Computed values

Formula; Space group; Theory; Volume [Å³/atom]
VWIrNi; Pmmm, no. 47; r2SCAN; 13.3
Zr₃Mo; Immm, no. 71; rMS-RPBEl; 21.0